Simulation summary

cadmium dichloride [Pnnm, #58] | GGA-PBEsol | lowest zone-center optical phonon frequency (negative if imaginary) 53.23 cm⁻¹ | mean clamped-ion dielectric constant 3.890 | mean long-wavelength refractive index 1.972 [expt.: CdCl2 (R-3m): refractive index = 1.714 (at 589 nm, least principal value)]
nickelous chloride, nanosheet | GGA-PBE | lowest zone-center optical phonon frequency (negative if imaginary) 163.9 cm⁻¹
NiAs-type AlP [P63/mmc], +1% biaxial strain in the (0001) plane | PET-OMat-S (machine-learned potential) | lowest zone-center optical phonon frequency (negative if imaginary) 152.0 cm⁻¹
AgLiCuS2 [I-4m2, #119] | SevenNet-0 (machine-learned potential) | lowest zone-center optical phonon frequency (negative if imaginary) -30.63 cm⁻¹
PtNi3SiGe3 [Pm, #6] | SevenNet-0 (machine-learned potential) | lowest zone-center optical phonon frequency (negative if imaginary) 62.86 cm⁻¹
ZnCdC2O6 [R-3, #148] | r²SCAN+D3(BJ)-ATM | lowest zone-center optical phonon frequency (negative if imaginary) 122.8 cm⁻¹ | mean clamped-ion dielectric constant 3.195 | mean long-wavelength refractive index 1.788 | ne − no -0.224
Li3NbS4 [P-43m, #215], biaxially strained by +1.5% in the (001) plane | optB88-vdW | lowest zone-center optical phonon frequency (negative if imaginary) 97.43 cm⁻¹
CaC2-type strontium acetylide | PET-OMat-S (machine-learned potential) | lowest zone-center optical phonon frequency (negative if imaginary) 170.5 cm⁻¹
cuprite red copper oxide, +1% strain applied along the [111] axis | GGA-PBEsol | lowest zone-center optical phonon frequency (negative if imaginary) 61.92 cm⁻¹
Ta2CSi [R-3m, #166] | PET-OMAD-S (machine-learned potential) | lowest zone-center optical phonon frequency (negative if imaginary) 108.8 cm⁻¹
GaZn [P4/mmm, #123] | r²SCAN | lowest zone-center optical phonon frequency (negative if imaginary) 88.90 cm⁻¹
HgCdSTe [P-4m2, #115] | Stillinger-Weber (force field) | lowest zone-center optical phonon frequency (negative if imaginary) 45.07 cm⁻¹
SnSi5Ge6 [P3m1, #156] | PET-MAD-S 1.6 (machine-learned potential) | lowest zone-center optical phonon frequency (negative if imaginary) 38.64 cm⁻¹
CoIr2Si6 [I4/mmm, #139] | GGA-PBE | lowest zone-center optical phonon frequency (negative if imaginary) 87.68 cm⁻¹
GeSi3 [P2/m, #10] | PET-MAD-S 1.6 (machine-learned potential) | lowest zone-center optical phonon frequency (negative if imaginary) 87.59 cm⁻¹
SiGe [Pmma, #51], -1.6% strain applied along the [001] axis | PET-MAD-S 1.6 (machine-learned potential) | lowest zone-center optical phonon frequency (negative if imaginary) 109.2 cm⁻¹
4H-metallic silver, -0.75% strain applied along the [1-100] axis | MACE-MPA-0 (machine-learned potential) | lowest zone-center optical phonon frequency (negative if imaginary) 44.63 cm⁻¹
silver sulfobromide [R3, #146], cell parameters taken from Ag3SI | vdW-DF-cx | lowest zone-center optical phonon frequency (negative if imaginary) 46.47 cm⁻¹
AgPd2Sn [Pmm2] | MACE-MPA-0 (machine-learned potential) | lowest zone-center optical phonon frequency (negative if imaginary) 50.55 cm⁻¹
CdHg2Te3 [C2, #5], ε = +3% along [100], all other strain components zero | GGA-PBE | lowest zone-center optical phonon frequency (negative if imaginary) 17.85 cm⁻¹
NaAgSe [P4/nmm] | r²SCAN (remark: doubtful) | lowest zone-center optical phonon frequency (negative if imaginary) 46.22 cm⁻¹
γ-copper monobromide [F-43m, #216], +2% strain applied along the [111] axis | optB86b-vdW | lowest zone-center optical phonon frequency (negative if imaginary) 128.0 cm⁻¹
LuCu2Li [Fm-3m, #225], cell parameters taken from LuCu2In | GGA-PBEsol | lowest zone-center optical phonon frequency (negative if imaginary) 84.08 cm⁻¹
Sr2MnFeO6 [P4/mmm, #123] | PET-OMat-S (machine-learned potential) | lowest zone-center optical phonon frequency (negative if imaginary) 73.55 cm⁻¹
Ba2BiNbO6 [P4/mmm, #123] | CHGNet 0.3.0 (machine-learned potential) | lowest zone-center optical phonon frequency (negative if imaginary) -311.8 cm⁻¹
dibismuth tritelluride, nanosheet, strained +0.5% along both in-plane axes | PET-OMat-S+D3(BJ) (machine-learned potential) | lowest zone-center optical phonon frequency (negative if imaginary) 36.89 cm⁻¹
Nb5SiC6 [P31m, #157] | MACE-MPA-0 (machine-learned potential) | lowest zone-center optical phonon frequency (negative if imaginary) 125.2 cm⁻¹
In2GaPSb2 [Imm2] | PET-OMat-S (machine-learned potential) | lowest zone-center optical phonon frequency (negative if imaginary) 42.40 cm⁻¹
3R-tantalum disulphide [R3m, #160] | rev-vdW-DF2 | lowest zone-center optical phonon frequency (negative if imaginary) 226.0 cm⁻¹
4H-germanium carbide [P63mc, #186], biaxially strained by -1% in the (0001) plane | GFN1-xTB (tight binding) | lowest zone-center optical phonon frequency (negative if imaginary) 100.3 cm⁻¹
GaAl2As2Bi [P3m1, #156] | PET-OMAD-S (machine-learned potential) | lowest zone-center optical phonon frequency (negative if imaginary) 39.63 cm⁻¹
CdZnSSe [P3m1, #156], biaxially strained by -1.5% in the (0001) plane | PET-OMat-S (machine-learned potential) | lowest zone-center optical phonon frequency (negative if imaginary) 46.06 cm⁻¹